Relaxed structures from a DFT study of P on N's site next to a vacancy of N in GaN (P63mc)

They can include metastable forms, forms that only their symmetry keeps from distorting, and reference structures, such as a clean host or a free molecule. Many lattices were held, and may come from another functional. Learned potentials proposed many of the starting structures, and made any amorphous part.

A supercell with the defect (36 Ga, 34 N and 1 P atoms, charge +3), relaxed in r2SCAN:
71
Lattice="-7.9599 2.7574 5.1846 7.9599 -2.7574 5.1846 4.7759 8.2721 5.1846" pbc="T T T"
N 0.002 1.816 1.963
Ga -1.591 0.914 2.619
Ga 1.604 1.257 2.748
N 6.41 -1.817 4.533
N 0.017 3.651 4.541
N 3.166 3.692 4.515
N 4.797 0.933 4.562
N -1.628 0.981 4.557
N 1.658 1 4.604
N -3.191 3.692 4.557
Ga 4.77 4.551 5.091
Ga 3.12 7.379 5.093
Ga 4.881 -0.88 5.229
Ga -0.016 1.843 5.211
Ga 6.393 1.838 5.189
Ga -3.205 1.885 5.189
Ga 3.263 1.905 5.219
Ga -1.567 4.544 5.194
Ga 1.584 4.589 5.19
N 4.76 4.501 7.026
N 3.082 7.396 7.029
N 3.205 1.833 7.148
N 6.367 1.837 7.134
N -3.183 1.859 7.14
N 0.01 1.853 7.141
N -4.763 4.575 7.137
N -1.59 4.582 7.139
N 1.595 4.596 7.141
N 7.925 4.601 7.141
N -0.025 7.35 7.138
N 4.805 -0.907 7.159
Ga 4.465 6.262 7.516
Ga -1.545 0.945 7.786
Ga 4.791 0.925 7.8
Ga 1.604 0.982 7.763
Ga 7.937 0.951 7.788
Ga 3.152 3.643 7.787
Ga 9.536 3.624 7.781
Ga -3.162 3.689 7.812
Ga 0.001 3.689 7.792
Ga 6.346 3.659 7.789
Ga -1.587 6.408 7.781
Ga 1.533 6.423 7.78
Ga -4.784 6.458 7.772
Ga 0.067 9.164 7.764
Ga 8.271 6.264 7.928
P 4.873 6.491 9.642
N 1.59 0.929 9.742
N 3.154 3.628 9.729
N 6.4 3.604 9.724
N 0.011 3.671 9.737
N 9.52 3.66 9.708
N -1.595 6.421 9.715
N 1.528 6.443 9.728
N -3.225 9.177 9.705
N 0.013 9.18 9.749
N 8.086 6.43 9.789
Ga -1.609 10.1 9.897
Ga 0.015 1.85 10.376
Ga 3.182 1.813 10.372
Ga 4.787 4.381 10.406
Ga 1.591 4.598 10.358
Ga 7.944 4.556 10.392
Ga -0.05 7.343 10.37
Ga 3.002 7.463 10.42
Ga 6.637 7.492 10.483
N 1.58 4.578 12.304
N 4.774 4.556 12.333
N 3.132 7.374 12.353
N 6.409 7.373 12.418
Ga 4.745 6.419 12.861

A supercell with the defect (36 Ga, 34 N and 1 P atoms, charge +3), relaxed in HSE06:
71
Lattice="-7.9599 2.7574 5.1846 7.9599 -2.7574 5.1846 4.7759 8.2721 5.1846" pbc="T T T"
N 0.003 1.817 1.965
Ga -1.59 0.914 2.619
Ga 1.602 1.279 2.757
N 6.411 -1.816 4.534
N 0.016 3.652 4.541
N 3.167 3.692 4.516
N 4.797 0.933 4.563
N -1.629 0.981 4.558
N 1.658 1.003 4.605
N -3.192 3.69 4.559
Ga 4.77 4.551 5.09
Ga 3.122 7.38 5.091
Ga 4.883 -0.879 5.229
Ga -0.018 1.845 5.212
Ga 6.392 1.839 5.189
Ga -3.206 1.884 5.188
Ga 3.264 1.906 5.219
Ga -1.568 4.544 5.193
Ga 1.584 4.589 5.189
N 4.758 4.502 7.026
N 3.081 7.395 7.029
N 3.206 1.833 7.147
N 6.366 1.84 7.136
N -3.183 1.856 7.142
N 0.011 1.854 7.142
N -4.766 4.574 7.139
N -1.591 4.581 7.14
N 1.595 4.596 7.143
N 7.927 4.602 7.143
N -0.027 7.348 7.138
N 4.807 -0.908 7.159
Ga 4.444 6.251 7.519
Ga -1.54 0.945 7.787
Ga 4.791 0.924 7.8
Ga 1.605 0.985 7.758
Ga 7.934 0.955 7.787
Ga 3.151 3.639 7.787
Ga 9.538 3.62 7.781
Ga -3.164 3.688 7.812
Ga -0.001 3.689 7.793
Ga 6.346 3.661 7.79
Ga -1.589 6.408 7.782
Ga 1.527 6.422 7.78
Ga -4.781 6.459 7.773
Ga 0.071 9.161 7.759
Ga 8.291 6.252 7.936
P 4.872 6.492 9.644
N 1.59 0.927 9.739
N 3.154 3.626 9.73
N 6.398 3.604 9.725
N 0.01 3.671 9.739
N 9.521 3.661 9.709
N -1.595 6.421 9.717
N 1.526 6.444 9.729
N -3.221 9.179 9.704
N 0.011 9.181 9.746
N 8.087 6.431 9.789
Ga -1.608 10.1 9.868
Ga 0.017 1.849 10.375
Ga 3.18 1.81 10.372
Ga 4.786 4.375 10.409
Ga 1.592 4.597 10.358
Ga 7.944 4.554 10.393
Ga -0.051 7.344 10.369
Ga 2.996 7.466 10.423
Ga 6.643 7.495 10.48
N 1.582 4.576 12.306
N 4.774 4.556 12.333
N 3.132 7.375 12.354
N 6.41 7.373 12.417
Ga 4.743 6.417 12.853

A supercell with the defect (36 Ga, 34 N and 1 P atoms, charge +3), relaxed in PBEsol:
71
Lattice="-7.9599 2.7574 5.1846 7.9599 -2.7574 5.1846 4.7759 8.2721 5.1846" pbc="T T T"
N 0.001 1.818 1.963
Ga -1.59 0.914 2.619
Ga 1.602 1.256 2.748
N 6.411 -1.816 4.534
N 0.017 3.651 4.542
N 3.165 3.693 4.516
N 4.796 0.933 4.562
N -1.629 0.982 4.556
N 1.657 1.002 4.604
N -3.191 3.692 4.557
Ga 4.769 4.55 5.09
Ga 3.12 7.379 5.092
Ga 4.881 -0.88 5.229
Ga -0.017 1.842 5.212
Ga 6.392 1.838 5.19
Ga -3.206 1.885 5.188
Ga 3.262 1.906 5.219
Ga -1.568 4.543 5.194
Ga 1.583 4.588 5.191
N 4.761 4.501 7.024
N 3.083 7.397 7.028
N 3.206 1.834 7.148
N 6.366 1.837 7.135
N -3.183 1.86 7.139
N 0.01 1.853 7.142
N -4.764 4.574 7.136
N -1.59 4.582 7.139
N 1.594 4.596 7.142
N 7.926 4.6 7.14
N -0.024 7.349 7.138
N 4.806 -0.907 7.159
Ga 4.467 6.263 7.514
Ga -1.544 0.945 7.788
Ga 4.791 0.925 7.8
Ga 1.605 0.981 7.762
Ga 7.938 0.952 7.789
Ga 3.153 3.645 7.788
Ga 9.537 3.624 7.783
Ga -3.163 3.689 7.813
Ga 0 3.689 7.793
Ga 6.347 3.66 7.79
Ga -1.586 6.408 7.781
Ga 1.535 6.423 7.78
Ga -4.785 6.457 7.774
Ga 0.068 9.164 7.764
Ga 8.272 6.263 7.927
P 4.871 6.491 9.646
N 1.59 0.929 9.742
N 3.153 3.627 9.729
N 6.4 3.604 9.724
N 0.01 3.672 9.737
N 9.52 3.659 9.71
N -1.595 6.42 9.715
N 1.527 6.443 9.727
N -3.226 9.177 9.701
N 0.012 9.18 9.75
N 8.087 6.429 9.787
Ga -1.611 10.099 9.9
Ga 3.181 1.812 10.372
Ga 0.016 1.85 10.376
Ga 4.786 4.375 10.408
Ga 1.591 4.598 10.358
Ga 7.944 4.555 10.393
Ga -0.051 7.343 10.37
Ga 2.997 7.466 10.421
Ga 6.642 7.494 10.48
N 1.58 4.579 12.304
N 4.774 4.554 12.333
N 3.132 7.375 12.353
N 6.411 7.372 12.414
Ga 4.747 6.419 12.854

A supercell with the defect (36 Ga, 34 N and 1 P atoms, charge +3), relaxed in RPBE:
71
Lattice="-7.9599 2.7574 5.1846 7.9599 -2.7574 5.1846 4.7759 8.2721 5.1846" pbc="T T T"
N 0.003 1.803 1.963
Ga -1.593 0.911 2.621
Ga 1.601 1.203 2.735
N 6.407 -1.815 4.53
N 0.018 3.648 4.541
N 3.163 3.692 4.512
N 4.795 0.934 4.564
N -1.629 0.982 4.558
N 1.657 0.993 4.602
N -3.19 3.694 4.555
Ga 4.77 4.544 5.087
Ga 3.113 7.382 5.09
Ga 4.877 -0.88 5.228
Ga -0.013 1.838 5.211
Ga 6.394 1.837 5.189
Ga -3.205 1.888 5.191
Ga 3.259 1.905 5.218
Ga -1.566 4.542 5.192
Ga 1.583 4.589 5.189
N 4.768 4.504 7.023
N 3.091 7.398 7.027
N 6.37 1.832 7.135
N -3.197 1.863 7.139
N 0.007 1.85 7.143
N -4.768 4.565 7.136
N -1.59 4.581 7.137
N 1.595 4.597 7.139
N 7.917 4.608 7.139
N -0.019 7.353 7.14
N 4.802 -0.909 7.162
N 3.202 1.837 7.15
Ga 4.519 6.29 7.478
Ga -1.556 0.945 7.783
Ga 4.79 0.926 7.798
Ga 7.942 0.941 7.789
Ga 1.602 0.98 7.774
Ga 9.531 3.63 7.779
Ga -3.163 3.691 7.814
Ga 0.002 3.688 7.791
Ga 3.158 3.655 7.787
Ga 6.347 3.657 7.791
Ga -1.584 6.409 7.776
Ga 1.546 6.423 7.779
Ga -4.791 6.452 7.769
Ga 0.064 9.165 7.777
Ga 8.226 6.288 7.915
P 4.884 6.5 9.623
N 3.155 3.633 9.728
N 6.401 3.605 9.725
N 0.012 3.67 9.736
N 9.516 3.66 9.707
N -1.592 6.418 9.711
N 1.531 6.443 9.726
N -3.226 9.177 9.72
N 1.59 0.928 9.758
N 8.079 6.433 9.785
N 0.009 9.182 9.765
Ga -1.612 10.099 9.95
Ga 3.185 1.816 10.373
Ga 0.012 1.85 10.377
Ga 4.788 4.389 10.401
Ga 1.592 4.599 10.356
Ga 7.943 4.561 10.392
Ga -0.049 7.341 10.37
Ga 3.008 7.46 10.416
Ga 6.639 7.492 10.497
N 1.577 4.58 12.302
N 4.772 4.557 12.331
N 3.134 7.373 12.351
N 6.407 7.372 12.425
Ga 4.748 6.421 12.863
